Simulation summary

Task: estimate the r2SCAN on r2SCAN+rVV10 geometries result for Cl_S-doped HfS<sub>2</sub> (P-3m1) at 1.04% site fraction, 3.1×10²⁰ Cl/cm³ (layered bulk, neutral dopants in a periodic supercell, undoped r2SCAN+rVV10 lattice parameters, without SOC) (remark: not checked against measurements).
Answer: E<sub>F</sub> − E<sub>C</sub> (rigid-band approximation, undoped host at the same electron concentration) 0.075 eV and electronic density of states at E<sub>F</sub> from the undoped band structure, rigidly filled with the same number of conduction electrons 6.8e+21 per eV per cm³

Task: estimate the LAK on r2SCAN geometries result for cubic SrTiO<sub>3</sub> (Pm-3m) with H/(H+O) = 4.17% (2.1×10²¹ cm⁻³) (without spin-orbit coupling, periodic arrangement of neutral dopant atoms, undoped bulk r2SCAN cell dimensions) (remark: not checked against measurements).
Answer: Fermi level referenced to the CBM in the charged, jellium-compensated undoped cell with as many conduction electrons 0.221 eV